First-principles data

Compound & Space group & Method & Mixing enthalpy with respect to Imm2 Mg2ZnSSe2 and Imm2 Hg2ZnSSe2 [meV atom⁻¹] \\
\hline
triclinic Mg3HgZn2S2Se4 & P1 & HSE06 & 0.760 \\